Q: What does PET-OMat-S (machine-learned potential) give for Cd2AlAsN4 (Pmn21)?
A: The bulk modulus is 137 GPa.

Task: estimate the DFT (PBEsol) result for the Rh-Ni-Al compound RhNiAl2 (Fm-3m).
Answer: bulk modulus 189 GPa

Task: estimate the MACE-MPA-0 (machine-learned potential) result for hafnium indium nitride (Hf2InN) (P63/mmc).
Answer: bulk modulus 154 GPa

Q: What does DFT (PBEsol) give for copper silver mercury iodide (CuAgHgI4) (I-4)?
A: The bulk modulus is 16 GPa.

Task: estimate the N12 result for K2Ag2SeTe (P-6m2).
Answer: bulk modulus 26 GPa

Task: estimate the DFT (PBEsol) result for the Ti-Mo compound Ti3Mo5 (Im-3m).
Answer: bulk modulus 210 GPa

Q: What does MACE-MPA-0 (machine-learned potential) give for strontium manganese carbide (SrMn2C2) (I4/mmm)?
A: The bulk modulus is 116 GPa.

Q: What does DFT (PBEsol) give for iron copper sulfide (FeCuS) (P4/nmm) (remark: doubtful)?
A: The bulk modulus is 73 GPa.

Task: estimate the DFT (LDA) result for AgCaCoH6 (F-43m).
Answer: bulk modulus 77 GPa

Task: estimate the PET-OMat-S (machine-learned potential) result for the Ba-Mg-Ag compound BaMgAg2 (R-3m).
Answer: bulk modulus 33 GPa

Task: estimate the DFT (PBEsol) result for ruthenium titanium silicide (Ru5TiSi4) (P4/mmm).
Answer: bulk modulus 267 GPa

Q: What does DFT (PBEsol) give for Ti2BC (Amm2)?
A: The bulk modulus is 250 GPa.

Task: estimate the hybrid DFT (HSE06) result for RbTlBa2Cl6 (R3).
Answer: bulk modulus 17 GPa

Task: estimate the PET-OMAD-S (machine-learned potential) result for the Sr-Ca-Au-Zn compound SrCaAuZn (Amm2).
Answer: bulk modulus 36 GPa

Task: estimate the DFT (PBEsol) result for Cd5S2Se2Te (I-4m2).
Answer: bulk modulus 53 GPa

Q: What does DFT (r2SCAN) give for the Fe-Ru-Al compound FeRuAl4 (Cmmm)?
A: The bulk modulus is 174 GPa.

Q: What does hybrid DFT (HSE06) give for vanadium molybdenum arsenide (VMoAs2) (P-3m1)?
A: The bulk modulus is 189 GPa.

Task: estimate the PET-MAD-S 1.6 (machine-learned potential) result for titanium indium aluminum carbide (Ti4InAlC2) (P-6m2).
Answer: bulk modulus 133 GPa

Q: What does SevenNet-0 (machine-learned potential) give for Ba2CeRuO6 (Fm-3m)?
A: The bulk modulus is 127 GPa.

Q: What does DFT (PBEsol) give for magnesium lanthanum rhodium germanide (MgLaRhGe2) (I-4m2)?
A: The bulk modulus is 102 GPa.

Task: estimate the MACE-MPA-0 (machine-learned potential) result for sodium strontium lanthanum bromide (NaSrLaBr6) (P3).
Answer: bulk modulus 30 GPa

Q: What does PET-OMAD-S (machine-learned potential) give for rubidium potassium sodium arsenide (RbKNaAs) (P63mc)?
A: The bulk modulus is 15 GPa.

Task: estimate the DFT (PBEsol) result for potassium lanthanum oxide (KLaO2) (P63/mmc).
Answer: bulk modulus 70 GPa

Task: estimate the MACE-MPA-0 (machine-learned potential) result for ZnB2SiO6 (R-3).
Answer: bulk modulus 178 GPa